Simulation summary

According to harmonic transition-state theory on RPBE//rev-vdW-DF2, the decomposition of adsorbed SiF4 to adsorbed SiF3 and adsorbed F on silicon-terminated tetragonal WSi2(112) with 9.6 preadsorbed fluorine atoms per square nanometer (A = 1.24 nm²) (remark: the surface itself rearranges; may include a further rebuilding of the surface) has a log₁₀ of the forward rate constant k_f (s⁻¹) at 200 °C of -17.9, a log₁₀ of the forward rate constant k_f (s⁻¹) at 300 °C of -12.8, a log₁₀ of the forward rate constant k_f (s⁻¹) at 400 °C of -9.2 and a log10 γ (reaction probability per gas-phase collision with the surface, no blocking by the layer, 300 °C) of -28.7.